Formula & Case & Functional & Remark & Chlorine–gallium bond distance to the surface [Å] & Shortest accepted hydrogen-bond distance r(H···A) with O as donor [Å] & z − z(top heavy atom of the adsorbate-free surface) [Å] \\
\hline
hydroxylated (010) face of beta-Ga2O3 bearing 5.8 terminal and 5.8 bridging OH groups per square nanometer & Cl atom (bonded to Ga of the surface; accepting 3 H bonds from O) of reacted HCl (split into Cl (on Ga) and H (on O)), coverage 0.73 × 10¹⁴ cm⁻² & r2SCAN+rVV10 & other products may be lower & 2.45 & 2.22 & 0.1 \\